Formula, Space group, Functional, Result, measured
Ba₂CuGeSi₂, "Pmm2, No. 25", r²SCAN+rVV10, mass per unit volume 5.11 g/cm^3; E_hull (compound itself excluded from the hull) 42 meV per atom; cohesive energy 4.22 eV per atom; total density of states (TDOS) at E_F 0.42 per eV per atom, -
Ba₂TeF₂, "P3̄m1, No. 164", r²SCAN, mass per unit volume 5.04 g/cm^3; E_hull (compound itself excluded from the hull) 85 meV per atom; cohesive energy 4.90 eV per atom, -
Tl3VSe4, I-43m, r²SCAN+rVV10, mass per unit volume 7.05 g/cm^3; E_hull (compound itself excluded from the hull) -47 meV per atom; cohesive energy 3.48 eV per atom, -
Bi3MgO6, R-3, r²SCAN, mass per unit volume 8.18 g/cm^3; E_hull (compound itself excluded from the hull) 109 meV per atom; cohesive energy 4.02 eV per atom; total density of states (TDOS) at E_F 0.31 per eV per atom, -
RbReO4, I41/a, r²SCAN+rVV10, mass per unit volume 5.15 g/cm^3; E_hull (compound itself excluded from the hull) -171 meV per atom; cohesive energy 5.43 eV per atom, density = 4.99 g/cm³ (H0_4)
Ca4TeSe3, R3m, r²SCAN+rVV10, mass per unit volume 2.96 g/cm^3; E_hull (compound itself excluded from the hull) 355 meV per atom; cohesive energy 4.31 eV per atom, -
intermetallic MgTaOs₂, "Fm3̄m, No. 225", r²SCAN, mass per unit volume 15.89 g/cm^3; E_hull (compound itself excluded from the hull) 82 meV per atom; cohesive energy 6.71 eV per atom; total density of states (TDOS) at E_F 0.75 per eV per atom, -
SrZnSbF, "P4/nmm, No. 129", r²SCAN, mass per unit volume 5.58 g/cm^3; E_hull (compound itself excluded from the hull) -9 meV per atom; cohesive energy 3.65 eV per atom, -
manganese aluminate spinel, -, r²SCAN+U, mass per unit volume 4.15 g/cm^3; E_hull (compound itself excluded from the hull) -35 meV per atom, "density = 4.078 g/cm³ (galaxite, X-ray density)"
intermetallic KGa₃, "I4̄m2, No. 119", r²SCAN, mass per unit volume 4.34 g/cm^3; cohesive energy 2.57 eV per atom, -
cesium silver niobium selenide Cs₂AgNbSe₄, "Fddd, No. 70", r²SCAN, mass per unit volume 4.49 g/cm^3; E_hull (compound itself excluded from the hull) -25 meV per atom; cohesive energy 3.74 eV per atom, -
cadmium orthotellurate, "P2₁/c, No. 14", r²SCAN, mass per unit volume 7.42 g/cm^3; E_hull (compound itself excluded from the hull) 10 meV per atom; cohesive energy 3.56 eV per atom, -
magnesium palladium silicide MgPd₂Si, "Fm3̄m, No. 225", r²SCAN, mass per unit volume 7.67 g/cm^3; E_hull (compound itself excluded from the hull) 85 meV per atom; cohesive energy 4.25 eV per atom; total density of states (TDOS) at E_F 0.35 per eV per atom, -
intermetallic Pd₃Ag₄, "R3̄m, No. 166", r²SCAN, mass per unit volume 11.05 g/cm^3; E_hull (compound itself excluded from the hull) 7 meV per atom; cohesive energy 3.47 eV per atom; total density of states (TDOS) at E_F 0.42 per eV per atom, -
strontium indium arsenide SrInAs, "Pnma, No. 62", r²SCAN+rVV10, mass per unit volume 5.31 g/cm^3; E_hull (compound itself excluded from the hull) 13 meV per atom; cohesive energy 3.50 eV per atom; total density of states (TDOS) at E_F 0.14 per eV per atom, -
scandium titanium nitride ScTi₂N, "Cmmm, No. 65", r²SCAN, mass per unit volume 4.25 g/cm^3; E_hull (compound itself excluded from the hull) 74 meV per atom; cohesive energy 5.56 eV per atom; total density of states (TDOS) at E_F 0.87 per eV per atom, -
silver tantalum sulfide AgTaS₂, "P6₃/mmc, No. 194", r²SCAN+rVV10, mass per unit volume 7.86 g/cm^3; E_hull (compound itself excluded from the hull) 18 meV per atom; cohesive energy 5.32 eV per atom; total density of states (TDOS) at E_F 0.14 per eV per atom, -
Sc8RuAg2, C2/m, r²SCAN, mass per unit volume 4.73 g/cm^3; E_hull (compound itself excluded from the hull) 105 meV per atom; cohesive energy 4.19 eV per atom; total density of states (TDOS) at E_F 0.98 per eV per atom, -
sodium cobalt fluoride Na₅Co₃F₁₂, "P6̄2m, No. 189", r²SCAN+U, mass per unit volume 3.63 g/cm^3; E_hull (compound itself excluded from the hull) 16 meV per atom; total density of states (TDOS) at E_F 0.48 per eV per atom, -
strontium yttrium copper oxide Sr₂YCu₃O₇, "Pmmm, No. 47", r²SCAN, mass per unit volume 5.83 g/cm^3; E_hull (compound itself excluded from the hull) 19 meV per atom; cohesive energy 5.10 eV per atom; total density of states (TDOS) at E_F 0.18 per eV per atom, -
hafnon (hafnium silicate), -, PBEsol, mass per unit volume 6.95 g/cm^3; E_hull (compound itself excluded from the hull) -36 meV per atom, "density = 6.97 g/cm³ (hafnon, calculated from X-ray cell, synthetic)"
GeV₄Se₈, "I4̄m2, No. 119", r²SCAN, mass per unit volume 5.38 g/cm^3; E_hull (compound itself excluded from the hull) 0 meV per atom; cohesive energy 4.14 eV per atom; total density of states (TDOS) at E_F 0.39 per eV per atom, "GeV4Se8 (cubic, F-43m): density = 5.787 g/cm³ (calculated from X-ray cell)"
intermetallic LuPtAl, "P6̄2m, No. 189", r²SCAN, mass per unit volume 11.72 g/cm^3; E_hull (compound itself excluded from the hull) 32 meV per atom; cohesive energy 5.75 eV per atom; total density of states (TDOS) at E_F 0.53 per eV per atom, -
rubidium iron titanium oxide RbFeTi₃O₈, "Cm, No. 8", r²SCAN+U, mass per unit volume 4.41 g/cm^3; E_hull (compound itself excluded from the hull) 14 meV per atom, -